With DFT (PBEsol), we obtain for boron in an interstitial position in GaN (gallium nitride) (defect charge of +1) an on-site force constant of B along the softest direction of 3.2 eV/Å², a middle eigenvalue of the on-site force-constant matrix of B of 3.2 eV/Å² and a maximum principal value of the onsite force-constant tensor Φ_ii of the boron atom of 80.9 eV/Å².